r²SCAN gives hcp Ru asymmetric 86° GB (8 -9 1 5)/(4 -3 -1 -15) with interstitial O (site ranked 89 of 143 by stability with a machine-learned interatomic potential (1 = most stable), 0.97 solute atoms/nm²) (remark: may depend on the cell's size) a minimum O–Ru separation of 1.91 angstrom, a net atomic charge of the O solute from Bader analysis of -0.99 e and a V_Voronoi(O solute) of 10.6 Å3.